Simulation summary

HSE06 predicts that an AlFeGa(100) slab in I4mm (12.1 Å film) has a net spin moment of 0.35 μ_B/atom. LDA gives an AlMnRh₂(110) slab in Fm3̄m (6.3 Å film) a net spin moment of 1.04 μ_B/atom.